DFT results

According to rev-vdW-DF2, the reaction SiHCH2CHCH2* → SiCH2CHCH2* + H* on Co/Si-terminated CoSi2(110) (remark: not checked against measurements; the surface itself rearranges) has a reaction energy with each species adsorbed separately of 0.18 eV.

At the r²SCAN level, Mg-Si co-doped wurtzite GaN with 8.33% Mg and 8.33% Si on the cation sites (stress-free, one quasi-random Ga40Mg4Si4N48 cell, single domain) (remark: not checked against measurements) shows a piezoelectric stress constant e33 of 0.74 C m⁻², a piezoelectric stress constant e31 of -0.41 C m⁻², a piezoelectric stress constant e15 of -0.28 C m⁻² and a piezoelectric stress constant e31,f of a clamped thin film of -0.60 C m⁻².